- Li₂BaSnSe₄ in I-42m, #121: r2SCAN+rVV10 electron occupation of the 5p subshell per barium atom 6.0, occupied Ba 5p band center relative to the valence band maximum -12.23 eV, electron occupation of the 5s subshell per tin atom 1.2, occupied Sn 5s band center relative to the valence band maximum -7.68 eV, electron occupation of the 5p subshell per tin atom 2.1, electron occupation of the 4p subshell per selenium atom 5.0